Calculated properties

Formula & Space group & Method & net magnetic moment μ [Bohr magnetons per atom] \\
\hline
O$_{6}$SbScZn$_{2}$ & R3 & r2SCAN & 0.00 \\